monoclinic Ga4CdO7 (C2/c, no. 15) | MACE-MPA-0 (machine-learned potential) | wavenumber of the lowest-lying optical phonon at the Brillouin zone centre (negative if imaginary): 75.28 cm^-1
tetragonal niobium arsenide (NbAs) (I41md, no. 109) | PET-OMat-S (machine-learned potential) | wavenumber of the lowest-lying optical phonon at the Brillouin zone centre (negative if imaginary): 144.5 cm^-1
tetragonal LuCaSeS (P4mm, no. 99) | GGA-PBEsol | wavenumber of the lowest-lying optical phonon at the Brillouin zone centre (negative if imaginary): 53.09 cm^-1
monoclinic ScInCl6 (C2, no. 5) | PET-OMat-S+D3(BJ) (machine-learned potential) | wavenumber of the lowest-lying optical phonon at the Brillouin zone centre (negative if imaginary): 71.28 cm^-1
tetragonal GaInCu2Ni4 (I4/mmm, no. 139) | PET-OMat-S (machine-learned potential) | wavenumber of the lowest-lying optical phonon at the Brillouin zone centre (negative if imaginary): 65.64 cm^-1
Mo7Pt (P4/mmm) | EAM (force field) | wavenumber of the lowest-lying optical phonon at the Brillouin zone centre (negative if imaginary): 114.5 cm^-1
tetragonal Ni2CoFe (I4/mmm, no. 139) | GGA-PBEsol | wavenumber of the lowest-lying optical phonon at the Brillouin zone centre (negative if imaginary): 204.0 cm^-1
MgNi4Zn3 (P4/mmm) | MACE-MPA-0 (machine-learned potential) | wavenumber of the lowest-lying optical phonon at the Brillouin zone centre (negative if imaginary): 112.0 cm^-1
orthorhombic Pt3Ag2IrMo2 (Pmm2, no. 25) | GGA-PBEsol | wavenumber of the lowest-lying optical phonon at the Brillouin zone centre (negative if imaginary): 56.55 cm^-1
triclinic C52H46O4 (P-1, no. 2), at a pressure of 2 GPa | rVV10 | wavenumber of the lowest-lying optical phonon at the Brillouin zone centre (negative if imaginary): 45.05 cm^-1
orthorhombic Ir2FeCr (Pmmm, no. 47) | MACE-MPA-0 (machine-learned potential) | wavenumber of the lowest-lying optical phonon at the Brillouin zone centre (negative if imaginary): 98.54 cm^-1
C10H4Br4N2 (Cc), at 2 GPa | PET-MAD-S 1.6+D3(BJ) (machine-learned potential) | wavenumber of the lowest-lying optical phonon at the Brillouin zone centre (negative if imaginary): 43.19 cm^-1
rhombohedral Ga4AlNAs4 (R3m, no. 160) | PET-MAD-S 1.6 (machine-learned potential) | wavenumber of the lowest-lying optical phonon at the Brillouin zone centre (negative if imaginary): 46.25 cm^-1
orthorhombic GaPt4Fe3 (Pmmm, no. 47) | GGA-PBEsol | wavenumber of the lowest-lying optical phonon at the Brillouin zone centre (negative if imaginary): 48.00 cm^-1
Ni5AgSe (P4/mmm) | SevenNet-0 (machine-learned potential) | wavenumber of the lowest-lying optical phonon at the Brillouin zone centre (negative if imaginary): 88.87 cm^-1
tetragonal RuBaAs (P4/nmm, no. 129) | HSE06+D3(BJ) | wavenumber of the lowest-lying optical phonon at the Brillouin zone centre (negative if imaginary): 69.33 cm^-1
PtAuAg2 (R-3m) | EAM (force field) | wavenumber of the lowest-lying optical phonon at the Brillouin zone centre (negative if imaginary): 38.01 cm^-1
L10 FeNi (P4/mmm), at 8 GPa | r²SCAN | wavenumber of the lowest-lying optical phonon at the Brillouin zone centre (negative if imaginary): 222.9 cm^-1
orthorhombic NiPdPtFe5 (Amm2, no. 38) | EAM (force field) | wavenumber of the lowest-lying optical phonon at the Brillouin zone centre (negative if imaginary): 79.05 cm^-1
cubic AlZnAgPd (F-43m, no. 216) | PET-OMat-S (machine-learned potential) | wavenumber of the lowest-lying optical phonon at the Brillouin zone centre (negative if imaginary): 108.0 cm^-1
monoclinic Hg3Cd3Se2Te4 (Cm, no. 8) | MACE-MPA-0 (machine-learned potential) | wavenumber of the lowest-lying optical phonon at the Brillouin zone centre (negative if imaginary): 23.02 cm^-1
ScCu2Zn (P4/mmm) | BEEF-vdW | wavenumber of the lowest-lying optical phonon at the Brillouin zone centre (negative if imaginary): 127.8 cm^-1
hexagonal SrHOBr (P63mc, no. 186) | SevenNet-0 (machine-learned potential) | wavenumber of the lowest-lying optical phonon at the Brillouin zone centre (negative if imaginary): 33.87 cm^-1
monoclinic SnCo4Sc8Sb3 (Cm, no. 8) | PET-OMat-S (machine-learned potential) | wavenumber of the lowest-lying optical phonon at the Brillouin zone centre (negative if imaginary): 56.09 cm^-1